Calculated properties

Within HISS, Cd$_2$HgBe$_2$S$_5$ (space group R3m, rhombohedral) is found to have an electron effective mass of 0.25 m_e. AlSiP (space group P3m1) (-4.5% uniaxial strain along [0001]) was studied in r2SCAN, where its energy relative to the unstrained cell equals 23.19 meV/atom and its uniaxial stress, positive in tension equals -7.978 GPa. Within PBEsol, TiO2 (space group Pa-3) (on the lattice of GeO2) is found to have a highest zone-centre vibration of the computed cell of 752.7 cm⁻¹. Within MS2, Ge$_3$Pb$_2$C$_3$ (space group Fmm2, orthorhombic) is found to have a volume of 17.6 Å³/atom. Within PBEsol, GaAl2As3 (space group C222) is found to have a formation energy of -0.39 eV/atom. Within r2SCAN, Mg$_3$Zn$_5$Ge$_4$ (space group P$\bar{4}$3m, cubic) (remark: doubtful: the cell and its end members may not have kept one structure) is found to have an energy of mixing from Mg2Ge and Zn2Ge in the Fm-3m structure of -12.45 meV/atom. Within SCAN, TiCu$_2$Ga (space group Fm$\bar{3}$m, cubic) (lattice fixed to that of TiCu$_2$Al) is found to have a density of states within about 0.2 eV of the Fermi level of 0.378 states/eV per atom and a mean Fermi velocity of 5.528 10⁵ m/s. Within r2SCAN, InAuNiSn (space group P3m1) (+1.5% biaxial strain in the (11-20) plane) is found to have a strain normal to the (11-20) plane of -1.941 %. Within HSE06, In$_3$PSb$_2$ (space group P3m1, trigonal) is found to have a density of states within about 0.2 eV of the Fermi level of 0.021 states/eV per atom. Within PBEsol, Hg3SSe2 (space group P31m) is found to have a shear modulus (Hill average) of 14.38 GPa, a Young's modulus (Hill average) of 39.59 GPa, an elastic constant C11 of 74.05 GPa, an elastic constant C12 of 47.13 GPa, an elastic constant C13 of 38.73 GPa and an elastic constant C33 of 85.57 GPa. Within PBEsol, LiInSSe (space group I2$_1$2$_1$2$_1$, orthorhombic) (remark: without LO-TO splitting) is found to have a highest zone-center phonon of 365 cm-1. LaPbSbO$_6$ (space group P312, trigonal) (under 20 GPa pressure) was studied in BLYP, where its lowest optical phonon at the zone centre (negative if imaginary) equals -50.17 cm⁻¹, its mean electronic relative permittivity equals 4.482, its long-wavelength refractive index (mean over directions) equals 2.117 and its birefringence (extraordinary less ordinary index) equals -0.176.